Simulation summary

| Crystal | Space group | System | Theory | Remark | Result |
|---|---|---|---|---|---|
| CoMnSb | I-4m2 | - | SCAN | not the ground state | electronic DOS in a window of about ±0.4 eV centered on the Fermi energy 0.658 states/eV per atom; largest local spin magnetic moment μ_spin 3.737 μB |
| rubidium copper trifluoride | Pm-3m | cell parameters taken from RbMnF₃ | PBEsol | - | electronic DOS in a window of about ±0.4 eV centered on the Fermi energy 0.388 states/eV per atom |